RuBr₃ (ruthenium(III) bromide) in P6₃/mcm, hexagonal, neutral bromine self-interstitial (Brᵢ), 24-atom simulation cell by HSE12s => near-Fermi-level density of states (DOS, window half-width ≈ 0.4 eV) 0.225 states/eV per atom
V₄W₃ in C2/m, monoclinic by mBEEF => near-Fermi-level density of states (DOS, window half-width ≈ 0.4 eV) 1.001 states/eV per atom
Lu₅Rh₃ in P6₃/mcm, hexagonal, neutral lutetium-site vacancy (V_Lu) (8-fold site), 32-atom simulation cell by r2SCAN+SOC => near-Fermi-level density of states (DOS, window half-width ≈ 0.4 eV) 0.585 states/eV per atom
TiIrGa5 in P4/mmm by PBEsol => near-Fermi-level density of states (DOS, window half-width ≈ 0.4 eV) 0.467 states/eV per atom
Ir4Si5 in P21/m, Sb substituting for Ir (next to 3 Ir and 7 Si), 1 in 16 by r²SCAN => near-Fermi-level density of states (DOS, window half-width ≈ 0.4 eV) 0.186 states/eV per atom
InNi₄U in F-43m, cubic, substitutional germanium on the indium site (Ge_In), 1 out of 4 by LDA => near-Fermi-level density of states (DOS, window half-width ≈ 0.4 eV) 1.746 states/eV per atom, max. atomic spin moment ms 0.002 μ_B
cubic Laves phase Co₂Y in Fd-3m, cubic by MS2 => near-Fermi-level density of states (DOS, window half-width ≈ 0.4 eV) 0.812 states/eV per atom, near-EF spin polarization -4.24 %, max. atomic spin moment ms 0.963 μ_B
CuTi₆Zn in P4/mmm, tetragonal, neutral titanium-site vacancy (V_Ti) (next to 2 Cu, 8 Ti and 2 Zn), 32-atom simulation cell by PBEsol (remark: doubtful: the average over energy may be far from the value at the Fermi level itself, and can even change the other way) => near-Fermi-level density of states (DOS, window half-width ≈ 0.4 eV) 1.373 states/eV per atom
AsP₂Pd₃Sr₂ in Immm, orthorhombic, neutral strontium-site vacancy (V_Sr) (next to 4 As, 2 P and 8 Pd), 32-atom simulation cell by r2SCAN+SOC => near-Fermi-level density of states (DOS, window half-width ≈ 0.4 eV) 0.414 states/eV per atom
AgAl₄CuNi₆ in I4/mmm, tetragonal by PBEsol => near-Fermi-level density of states (DOS, window half-width ≈ 0.4 eV) 0.491 states/eV per atom, shear modulus (VRH average) 51.83 GPa, isotropic Young's modulus in the Voigt–Reuss–Hill (VRH) scheme 141.4 GPa, highest zone-center phonon frequency of the computed cell 370.6 1/cm, E_mix (ref. Ni₃CuAl₂ and Ni₃AgAl₂, both P4/mmm) 20.07 meV per atom, Hill-averaged Poisson ratio 0.364
ClCs₂I₅Nb in I4mm, tetragonal, substitutional fluorine on the chlorine site (F_Cl), 1 out of 4 by r²SCAN => near-Fermi-level density of states (DOS, window half-width ≈ 0.4 eV) 0.707 states/eV per atom
MnCoSi2 in P4/mmm, neutral Co-on-Mn antisite, 32-atom cell by rSCAN => near-Fermi-level density of states (DOS, window half-width ≈ 0.4 eV) 0.372 states/eV per atom